DFT results

GGA-PBE run on LaScSb2O6 [R3m] finished: density = 4.718 g/cm³, mean distance to the nearest neighbour = 2.048 Å, lattice constant a = 6.216 Å, lattice constant c = 16.51 Å, mean distance from Sb to its 6 nearest neighbours = 2.678 Å
r²SCAN run on HfZr5N6 [C2/m] finished: calculated band gap = 0.0 eV